[r2SCAN] AuAsTe in Cm, (010) facet, 6.0 Å thick film (remark: doubtful: it includes the strain energy of another functional's geometry): specific surface energy = 0.4 J m-2
[r2SCAN] Ag₃Zn₃Al in P6₃/m, (0001) facet, 6.7 Å thick film: specific surface energy = 0.9 J m-2
[HSE06] Al₂B₂P₃Sb in R3m, (112̄0) facet, 7.3 Å thick film (remark: doubtful: it includes the strain energy of another functional's geometry): specific surface energy = 0.8 J m-2
[LDA] BaMgCu in P4/nmm, (100) surface, 4.3 Å film (remark: doubtful: it includes the strain energy of another functional's geometry): specific surface energy = 0.7 J m-2
[PET-OMAD-S (machine-learned potential)] Ti₃Ru₂Cu in P4/mmm, (101) facet, 8.7 Å thick film: specific surface energy = 2.5 J m-2
[PBEsol] Au₆Cu₅ in Immm, (001) facet, 5.9 Å thick film: specific surface energy = 1.4 J m-2
[LDA] InGa₂P₂Sb in Imm2, (010) facet, 10.3 Å thick film (remark: doubtful: it includes the strain energy of another functional's geometry): specific surface energy = 0.7 J m-2
[r2SCAN+rVV10] Cs₂PdTe₂ in Immm, (100) facet, 8.1 Å thick film: specific surface energy = 0.6 J m-2
[r2SCAN] CrTiHfN3 in P3m1, (11-20) surface, 4.6 Å film (remark: not the ground state; doubtful: it includes the strain energy of another functional's geometry): specific surface energy = 2.8 J m-2
[r2SCAN] CsRb4F5 in C2/m, (010) surface, 6.0 Å film: specific surface energy = 0.4 J m-2
[r2SCAN] Cu₃SbTe₄ in I4̄2m, (100) facet, 9.0 Å thick film: specific surface energy = 0.5 J m-2
[optPBE-vdW] TiIrZn₂ in F4̄3m, (110) facet, 10.8 Å thick film (remark: doubtful: it includes the strain energy of another functional's geometry): specific surface energy = 1.6 J m-2